With HSE, we obtain for Ga5As2Sb3 (I-4m2) (+1.6% uniaxial strain along [110]) a calculated band gap of 0.68 eV.
With TPSS, we obtain for Fe₆IrPdAl₈ (I4/mmm) a calculated band gap of 0.00 eV.
With HSE, we obtain for Hf₂PdNi₃Al₂ (P3m1) a calculated band gap of 0.00 eV.
Calculations on Ir2Ni (P-3m1) (-1.5% biaxial strain in the (11-20) plane) with PBEsol+DMFT yield a calculated band gap of 0.00 eV.